Simulation summary

According to PET-MAD-S 1.6+D3(BJ) (machine-learned potential), BiSbSTe₂ (space group R3m) has a ΔE_f of -0.30 eV per atom.
According to rev-vdW-DF2, Ge2Bi2O5 (space group P-3m1) has a ΔE_f of -0.97 eV per atom.
According to PBEsol, NaCsGeH₆ (space group F-43m) has a ΔE_f of 0.02 eV per atom.
According to PET-OMat-S (machine-learned potential), NbW₂VSi₅ (space group Cm) has a ΔE_f of -0.26 eV per atom.
According to r²SCAN, Zn₂SnGeO₆ (space group R3) (remark: doubtful: it includes the strain energy of another functional's geometry) has a ΔE_f of -1.70 eV per atom.
According to MACE-MPA-0 (machine-learned potential), SnWS2Se2 (space group Cm) (remark: doubtful: it includes the strain energy of another functional's geometry) has a ΔE_f of -0.30 eV per atom.
According to PET-OMat-S (machine-learned potential), Ti2Ru4NiAl3 (space group P4mm) has a ΔE_f of -0.70 eV per atom.
According to PET-OMat-S+D3(BJ) (machine-learned potential), lithium metathiogermanate (space group Cc) has a ΔE_f of -1.01 eV per atom.
At the PBEsol level, MnFeSn (space group P6₃/mmc) shows a ΔE_f of 0.16 eV per atom.
At the r²SCAN+D4 level, InGa₄AlAs₆ (space group R3) shows a ΔE_f of -0.44 eV per atom.
At the PBE+D3(BJ) level, NbSTe (space group P-6m2) (P-6m2 atomic arrangement with 5% mixed pairs) shows a ΔE_f of -0.78 eV per atom.
At the PBEsol level, Cu₃S₂Se (space group P-6m2) shows a ΔE_f of -0.20 eV per atom.